Computed values

Formula	Symmetry	Theory	Result
Cs$_{2}$F$_{6}$FeNa	No. 225	r2SCAN	fraction of the positive contribution to thermal expansion canceled by modes with negative Grüneisen parameters at room temperature (r2SCAN) 0.00 %
Ag$_{4}$Zn	No. 198	r2SCAN	fraction of the positive contribution to thermal expansion canceled by modes with negative Grüneisen parameters at room temperature (r2SCAN) 0.00 %; fully quasi-harmonic mean linear thermal expansivity at room temperature computed with r2SCAN 25.2 ×10⁻⁶ K⁻¹; r2SCAN mismatch in average coefficient of linear thermal expansion at room temperature against a target of 21 × 10⁻⁶/K 0.1 ×10⁻⁶ K⁻¹
ordered Mg$_{0.5}$Hg$_{0.5}$O	No. 166	r2SCAN	fraction of the positive contribution to thermal expansion canceled by modes with negative Grüneisen parameters at room temperature (r2SCAN) 0.00 %; fully quasi-harmonic mean linear thermal expansivity at room temperature computed with r2SCAN 11.4 ×10⁻⁶ K⁻¹